Simulation summary

Calculations on Ca2FeNbO6 (P21/c) with r2SCAN meta-GGA yield a formation energy of -2.9 eV/atom.
Calculations on LaTiAs2 (Pbcm) with r2SCAN+rVV10 yield a formation energy of -1.4 eV/atom.
With r2SCAN meta-GGA, we obtain for Nb4ZnSi7 (C2, no. 5) a formation energy of -0.5 eV/atom.
Calculations on BaNiAlSi2 (P-3m1, no. 164) with r2SCAN meta-GGA yield a formation energy of -0.5 eV/atom.
With r2SCAN meta-GGA, we obtain for Tl2MoO6 (P-1) a formation energy of -1.3 eV/atom.
Calculations on Mn2Ni3Ga (P-3m1) with r2SCAN meta-GGA yield a formation energy of -0.3 eV/atom.
With r2SCAN meta-GGA, we obtain for Zr5B3 (R-3m, no. 166) a formation energy of -0.6 eV/atom.
With r2SCAN+rVV10, we obtain for BeGaSiP3 (I-42d, no. 122) a formation energy of -0.5 eV/atom.
With r2SCAN meta-GGA, we obtain for MgReN3 (Cc, no. 9) a formation energy of -0.3 eV/atom.
With r2SCAN+rVV10, we obtain for CoIr2S5 (C2/c, no. 15) a formation energy of -0.4 eV/atom.
Calculations on GaTi2SiN5 (P21/c, no. 14) with r2SCAN meta-GGA yield a formation energy of -1.3 eV/atom.
Calculations on CoNiB (Ima2, no. 46) with r2SCAN meta-GGA yield a formation energy of -0.2 eV/atom.
Calculations on PtC in the zincblende structure with r2SCAN+rVV10 yield a formation energy of 0.9 eV/atom.
With r2SCAN+rVV10, we obtain for RbScS2 (R-3m, no. 166) a formation energy of -2.0 eV/atom.
Calculations on TiTa3N6 (Cmcm, no. 63) with r2SCAN meta-GGA yield a formation energy of -1.2 eV/atom.
Calculations on Nd(CO3)2 (C2/c, no. 15) with r2SCAN meta-GGA yield a formation energy of -2.0 eV/atom.